SOGGA gives Sc2RuPt (P4/mmm, #123) (+1% equibiaxial strain in (100)) a strain energy E_s of 3.026 meV atom⁻¹ and an average in-plane stress (tensile positive) of 3.055 GPa.
DFT-PBEsol gives HP-Bi2O3 (+1.6% equibiaxial strain in (10-10)) a strain energy E_s of 2.406 meV atom⁻¹ and an average in-plane stress (tensile positive) of 1.494 GPa.
PET-OMat-S (machine-learned potential) gives CuGeP2 (I-42d, #122) (-1% equibiaxial strain in (001)) a strain energy E_s of 0.974 meV atom⁻¹ and an average in-plane stress (tensile positive) of -0.806 GPa.
DFT (r2SCAN) gives Mg2PbS3 (P-3m1) (+1% biaxial strain in the (0001) plane) a strain energy E_s of 1.587 meV atom⁻¹ and an average in-plane stress (tensile positive) of 1.274 GPa.